{"compound": "the gas-phase reaction Mg(acac)2(PH3) → Mg(acac)2 + PH3", "system": "acac: acetylacetonato", "method": "PBE0-D3(BJ)", "remark": "a ligand is only loosely held", "reactant Mg-P distance to the leaving group [Å]": 3.264, "total bond order to the leaving ligand (Wiberg-Mayer analysis)": 0.05, "QTAIM charge of the leaving ligand in the reactant [e]": 0.02, "electronic dissociation energy with fragments kept at their geometries in the reactant [kJ/mol]": 20}